DFT results

| formula | symmetry | system | method | remark | result |
|---|---|---|---|---|---|
| Mo2Cr | I4/mmm | - | PBE | - | density of states within about 0.2 eV of the Fermi level 0.721 states/eV per atom; mean Fermi velocity 5.619 10⁵ m/s |
| PtTe2 | P-3m1 | (10-10) surface, 14.0 Å film | r²SCAN+SOC | - | density of states within about 0.2 eV of the Fermi level 0.359 states/eV per atom |
| W2Mo | I4/mmm | (001) surface, 14.2 Å film | PBE | - | density of states within about 0.2 eV of the Fermi level 0.828 states/eV per atom |
| FeCoSeTe | Pmm2 | sheet, 2 layers | LDA | doubtful | density of states within about 0.2 eV of the Fermi level 0.514 states/eV per atom |
| Ta2TiC3 | Immm | (001) surface, 14.0 Å film | PBEsol | - | density of states within about 0.2 eV of the Fermi level 0.322 states/eV per atom |
| (111)-oriented fluorite-type cobalt disilicide surface | Fm-3m | 18.6 Å film | LDA | - | density of states within about 0.2 eV of the Fermi level 0.485 states/eV per atom |
| MoCoNiCu | I-4m2 | - | PBE | - | density of states within about 0.2 eV of the Fermi level 0.819 states/eV per atom; mean Fermi velocity 2.733 10⁵ m/s |
| cubic CoH6Sr2 | Fm-3m | - | PBE | - | density of states within about 0.2 eV of the Fermi level 0.182 states/eV per atom |
| tetragonal copper monoxide (CuO) | P42/mmc | - | PBE | - | density of states within about 0.2 eV of the Fermi level 0.549 states/eV per atom; mean Fermi velocity 2.997 10⁵ m/s |
| orthorhombic NbW3 | Cmmm | - | PBEsol | - | density of states within about 0.2 eV of the Fermi level 0.407 states/eV per atom |
| 2H-NbS2 | P63/mmc | sheet, 1 layer | rVV10 | - | density of states within about 0.2 eV of the Fermi level 0.982 states/eV per atom |
| bcc elemental tantalum | - | - | PBEsol | - | density of states within about 0.2 eV of the Fermi level 1.305 states/eV per atom; mean Fermi velocity 6.128 10⁵ m/s |
| (001)-oriented orthorhombic AuNi2Sn surface | Cmcm | 8.6 Å film | vdW-DF-cx | - | density of states within about 0.2 eV of the Fermi level 0.699 states/eV per atom |
| (100)-oriented monoclinic ordered CoGe0.5Si0.5 surface | C2/m | 5.8 Å film | PBE | - | density of states within about 0.2 eV of the Fermi level 0.790 states/eV per atom |
| tetragonal dinickel boride (Ni2B) | I4/mcm | (101) facet, 6.4 Å film | PBEsol | - | density of states within about 0.2 eV of the Fermi level 0.650 states/eV per atom |
| MnCoAs | Pmm2 | (100) surface, 8.8 Å film | LDA | - | density of states within about 0.2 eV of the Fermi level 1.013 states/eV per atom; spin polarisation near the Fermi level -10.53 %; largest spin moment on one atom 3.529 μB |
| rutile VO2 | P42/mnm | (100) surface, 4.6 Å film | LDA | doubtful | density of states within about 0.2 eV of the Fermi level 0.967 states/eV per atom |
| La3Sn | Pm-3m | - | LDA (VWN) | - | density of states within about 0.2 eV of the Fermi level 1.376 states/eV per atom; mean Fermi velocity 3.076 10⁵ m/s |
| (100)-oriented orthorhombic CHfSiTi surface | Pmn21 | 9.1 Å film | PBE | - | density of states within about 0.2 eV of the Fermi level 0.674 states/eV per atom |
| FeB-type TiSi | Pnma | (010) surface, 7.2 Å film | LDA | - | density of states within about 0.2 eV of the Fermi level 0.692 states/eV per atom |
| metallic silver (Ag) | - | (0001) thin film, about 10 Å thick, with Al for the outermost Ag | r2SCAN | - | density of states within about 0.2 eV of the Fermi level 0.318 states/eV per atom |
| LiAu3 | Pm-3m | (111) surface, 6.9 Å film | PBEsol | doubtful | density of states within about 0.2 eV of the Fermi level 0.391 states/eV per atom |
| WMoSi2 | P-3m1 | (10-10) surface, 5.4 Å film | PBEsol | - | density of states within about 0.2 eV of the Fermi level 0.849 states/eV per atom |
| TlIn | R-3m | - | PBEsol | - | density of states within about 0.2 eV of the Fermi level 0.500 states/eV per atom; mean Fermi velocity 11.39 10⁵ m/s |